Simulation summary

## InCa2O3Cl (space group P4/nmm, no. 129)
r²SCAN results
enthalpy of formation: -2.50 eV atom⁻¹

## VRu (space group Cmmm)
PBEsol results
enthalpy of formation: -0.22 eV atom⁻¹

## Ba3Ca5Cd2 (space group P1)
r²SCAN+D3(BJ) results
enthalpy of formation: -0.11 eV atom⁻¹

## Y2NBi (space group P4/nmm, no. 129)
PET-MAD-S 1.6 (machine-learned potential) results
enthalpy of formation: -1.53 eV atom⁻¹

## Zn2Ge2P3Sb (space group C2)
PBEsol results
enthalpy of formation: -0.12 eV atom⁻¹

## Cu6Sc3In2Mg (space group Immm, no. 71)
HSE06 results
enthalpy of formation: -0.33 eV atom⁻¹

## K2Mg2SbBi (space group P4mm, no. 99)
optPBE-vdW results
enthalpy of formation: -0.60 eV atom⁻¹

## RbCsSe (space group F-43m, no. 216)
MS1 results
enthalpy of formation: -1.15 eV atom⁻¹

## Sn3VS5Se3 (space group Pm, no. 6)
BEEF-vdW results
remark: doubtful: it relaxed to a cell whose proportions differ from the given one's by over 8%
enthalpy of formation: -0.45 eV atom⁻¹

## Ge3S2Te (space group P-3m1, no. 164)
r²SCAN results
enthalpy of formation: -0.07 eV atom⁻¹

## Cu2TaTiGe4 (space group P4mm, no. 99)
PET-OMat-S (machine-learned potential) results
enthalpy of formation: -0.25 eV atom⁻¹

## Zr3S3Se2Te (space group Cm)
rVV10 results
enthalpy of formation: -1.42 eV atom⁻¹

## NiZrB4 (space group Cmmm, no. 65)
PET-OMat-S (machine-learned potential) results
enthalpy of formation: -0.58 eV atom⁻¹

## AlInGa2N3As (space group Cm)
PBEsol results
enthalpy of formation: -0.36 eV atom⁻¹

## Na3KH2O2Cl2 (space group Pm, no. 6)
MACE-MPA-0 (machine-learned potential) results
enthalpy of formation: -1.65 eV atom⁻¹

## ordered Ba0.25Sr0.75O (space group P63/mmc, no. 194)
r²SCAN results
enthalpy of formation: -2.86 eV atom⁻¹

## Al6WNbNi4 (space group C2/m, no. 12)
optB86b-vdW results
remark: doubtful: it includes the strain energy of another functional's geometry
enthalpy of formation: -0.36 eV atom⁻¹

## Ge2AlTaO6 (space group Pmm2, no. 25)
PBEsol results
enthalpy of formation: -2.15 eV atom⁻¹

## AgNaY2Sr2Se6 (space group Amm2, no. 38)
LDA results
remark: doubtful: it includes the strain energy of another functional's geometry
enthalpy of formation: -1.60 eV atom⁻¹

## CdMg5Te6 (space group Pm, no. 6)
r²SCAN+rVV10 results
remark: doubtful: it includes the strain energy of another functional's geometry
enthalpy of formation: -0.94 eV atom⁻¹

## Zn2Au2Cs2Te3Se (space group Cm, no. 8)
PBEsol results
enthalpy of formation: -0.58 eV atom⁻¹

## InGa2AlSb4 (space group R3m)
LDA results
enthalpy of formation: -0.13 eV atom⁻¹

## Ti2ScSi2 (space group P4/mbm, no. 127)
HSE06 results
enthalpy of formation: -0.73 eV atom⁻¹

## SnGe2O6 (space group P-31m, no. 162)
PBEsol results
enthalpy of formation: -1.72 eV atom⁻¹